Computed values

diamond (carbon), zinc substitutional (Zn_C), neutral, 2 unpaired electrons by PBEsol (remark: rough, as its spin state depends on the k-points) -> distance between Zn and its nearest C neighbour 1.76 angstrom, k_stretch(Zn–C) for the nearest C 26.3 eV/Å², 2nd to 4th shortest Zn–C interatomic distance 1.81 angstrom, Zn–C stretching force constant for the 2nd to 4th nearest C atoms 17.8 eV/Å²